Calculated properties

MgPdO3 [R3c], (11-20) surface, ending in O over 2 O by DFT (r2SCAN) -> shift of the outer O atoms toward the vacuum, relative to the slab midplane -0.06 Å
Cs$_{2}$GaH$_{3}$P$_{4}$O$_{14}$ [P2$_{1}$/c], (0 0 1) surface plane, O-terminated, with H beneath, from the bulk band edges by hybrid DFT (HSE06) -> E$_{vac}$ − E$_{CBM}$ -0.16 eV
SmRh$_{2}$B$_{2}$C [I4/mmm], (0 0 1) surface plane, SmC-terminated, with B beneath and, on the other side, B-terminated, with 2 Rh beneath by DFT (r2SCAN) -> average surface energy 1.99 J/m², mean tensile surface stress τ (in-plane average) 1.4 N/m
GeAsSe [C2/m], germanium vacancy, at the chemical potential limit most favorable to the defect by r2SCAN+rVV10 with HSE06 band edges -> ΔE$_{f}$(q = 0) with the Fermi energy at the VBM 1.73 eV, ΔE$_{f}$(q = -1) with the Fermi energy at the VBM 2.71 eV, ΔE$_{f}$(q = -2) with the Fermi energy at the VBM 3.60 eV